Computed values

We ran optB86b-vdW on PdCuSi2Ge2 [R3m] (remark: doubtful: it includes the strain energy of another functional's geometry) and found that its mixing enthalpy with respect to R-3m PdCuSi4 and R-3m PdCuGe4 is 26.69 meV/atom.